Formula, Symmetry, Method, Perceptual lightness L*, a*, Yellowness (b*), C*_ab
ZrSnSe3S, Pmn21, r²SCAN+rVV10, 62, 1, 4, 4